Computed values

* Sc3AlN4 in Cmmm, -0.5% biaxial strain in the (001) plane: HSE06 calculated smallest valence-to-conduction band gap at the same k-point 1.279 eV
* Ag2RuW in I-4m2: HSE12s (remark: without LO-TO splitting) highest-frequency Γ mode without LO–TO splitting 214 cm⁻¹